formula	symmetry	case	functional	remark	result
MgIrSn2	Cmcm	-3% uniaxial strain along [001]	r2SCAN meta-GGA	-	density of states within about 0.2 eV of the Fermi level 0.273 states/eV per atom; energy relative to the unstrained cell 7.416 meV/atom; uniaxial stress, positive in tension -3.847 GPa
perovskite potassium nickel trifluoride	Pm-3m, no. 221	-	AM05+U	-	net moment 0.00 μB/atom
Al$_{2}$B$_{2}$N$_{3}$As	P3m1, no. 156	-	HSE06 hybrid DFT	doubtful: it includes the strain energy of another functional's geometry	energy of formation -0.31 eV/atom
barium calcium sulfide (Ba$_{2}$CaS$_{3}$)	P-3m1, no. 164	-	WC	-	shear modulus (Hill average) 28.78 GPa; Young's modulus (Hill average) 72.51 GPa; elastic constant C11 83.29 GPa; elastic constant C12 29.12 GPa; elastic constant C13 36.36 GPa
Ca$_{4}$P$_{2}$BrI	R-3m, no. 166	-	DFT (PBEsol)	-	elastic Debye temperature 293.4 K
rock-salt neptunium nitride	-	-	DFT-LDA	-	density of states within about 0.2 eV of the Fermi level 2.019 states/eV per atom; mean Fermi velocity 1.630 10⁵ m/s; spin polarisation near the Fermi level 69.74 %; shear modulus (Hill average) 85.42 GPa; Young's modulus (Hill average) 227.3 GPa; elastic constant C11 431.6 GPa
Pb4MgS5	I4	-	PET-OMAD-S (machine-learned potential)	-	volume 24.3 Å³/atom
intermetallic Fe$_{14}$AlGa	Cmmm, no. 65	-	HSE12	-	calculated band gap 0.00 eV
SrMg$_{2}$P$_{2}$O$_{8}$	R-3, no. 148	-	HSE06 hybrid DFT	-	volume 11.4 Å³/atom
HfSbTe$_{4}$	P-3m1, no. 164	C2/m configuration, 0% heteroatomic pairs	r2SCAN+D3(BJ)	-	density of states within about 0.4 eV of the Fermi level 0.392 states/eV per atom; energy relative to the C2/m order with 67% unlike pairs -6.140 meV/atom
cesium rubidium gold antimonide (CsRb$_{2}$Au$_{3}$Sb$_{2}$)	R-3m, no. 166	-	WC	without LO-TO splitting	top optical phonon 190 cm-1
intermetallic Ba$_{8}$Cu$_{3}$Au$_{3}$Zn$_{2}$	Fmm2, no. 42	Fmm2 configuration, 25% heteroatomic pairs	SG4	-	calculated band gap 0.00 eV